First-principles data

| crystal | system | theory | remark | NQCC C_Q for ¹⁷O [MHz] |
|---|---|---|---|---|
| non-crystalline InGaZnO4 formed by cooling at 3 kelvin per picosecond | O atom (bonded to 1 In, 1 Ga and 1 Zn; 2.46 Å from the defect) at an O vacancy holding two H (charge +2; as one H on metal and a hydroxyl; the missing O was bonded to 1 In, 1 Ga and 1 Zn; nearest metals In at 2.0 Å, Ga at 2.0 Å, Zn at 2.5 Å, Zn at 2.9 Å and Ga at 2.9 Å) | LAK on r2SCAN geometries | such values missed their lab check; a learned potential made the glass | 3.71 |